r2SCAN+D3(BJ) run on C7H7ClO4 (P-1), +3% biaxial strain in the (010) plane (remark: doubtful) finished: CBM effective mass = 6.42 m₀
WC run on As3KMg4 (R-3m, #166) finished: CBM effective mass = 0.12 m₀
PBEsol run on AsO8Sc2V (I-4, #82), +2% strain along [001], no Poisson relaxation finished: CBM effective mass = 3.34 m₀
LDA run on CO2 (Pa-3), -1.5% uniaxial strain along [110] finished: CBM effective mass = 1.61 m₀
PBEsol+U run on delafossite ScCuO2 (R-3m) finished: CBM effective mass = 0.76 m₀
rSCAN run on CuF6Rb (R-3m, #166), in the RbAgF6 lattice (remark: doubtful) finished: CBM effective mass = 4.43 m₀
r2SCAN run on GeO3Ti (P4mm, #99), at p = 12 GPa (remark: doubtful) finished: CBM effective mass = 0.99 m₀
r2SCAN run on MgIn2HfO6 (R-3), -0.5% uniaxial strain along [1-100] finished: CBM effective mass = 0.35 m₀
rev-vdW-DF2 run on PtS3SeZr (Pm, #6) (remark: doubtful) finished: CBM effective mass = 0.44 m₀
r2SCAN run on La2TiN2Se2 (I4/mmm) (remark: doubtful) finished: CBM effective mass = 0.29 m₀
r2SCAN run on Pb2Cd2S3Te (R3m) finished: CBM effective mass = 0.75 m₀
r2SCAN run on Cd2MgTe6Zn3 (Cm, #8), -2.25% biaxial (010) strain at constant perpendicular cell length finished: CBM effective mass = 0.13 m₀